{"formula": "ZrI4* + AlI2* → AlI3* + ZrI3* on the Al-terminated (110) surface of D0₂₃ ZrAl3", "xc": "RPBE//rev-vdW-DF2", "remark": "this method puts whole depositions too far uphill", "reaction energy with each species adsorbed separately [eV]": 0.25}